Compound & Case & Functional & Remark & Quadrupole coupling C_Q of ⁶⁷Zn [MHz] & Field-gradient asymmetry η \\
\hline
low-density amorphous structure of InGaZnO4 at 4.75 grams per cubic centimetre & Zn atom (neighbours O at 1.90, 1.94, 1.95 and 2.25 Å; nearest metal Ga at 3.06 Å; 2.4 Å from the defect) at interstitial H (charge +1; as a hydroxyl; nearest metals Zn at 2.4 Å, Zn at 2.4 Å, Ga at 2.7 Å, In at 2.9 Å and Zn at 3.4 Å) & LAK on r2SCAN geometries & such values missed their lab check; a learned potential made the glass & 28.4 & 0.40 \\